B1 HfN, neutral interstitial N (N_i), 32-atom cell, Hf-rich
functional: DFT (PBE)
remark: doubtful: it includes the strain energy of another functional's geometry
defect formation enthalpy ΔHf: 6.91 eV

alpha-AlF3, neutral interstitial Al (Al_i), 32-atom cell, F-rich
functional: DFT (PBE)
remark: doubtful: it includes the strain energy of another functional's geometry
defect formation enthalpy ΔHf: 21.64 eV

A15 Mo3Si [Pm-3n, #223], neutral vacant Si site (VSi), 32-atom cell, Si-rich
functional: DFT-LDA
defect formation enthalpy ΔHf: 3.70 eV

monoclinic BaTiO3 [Pm, #6], neutral interstitial Ba (Ba_i), 30-atom cell, from the pure elements
functional: MACE-MPA-0 (machine-learned potential)
defect formation enthalpy ΔHf: 8.07 eV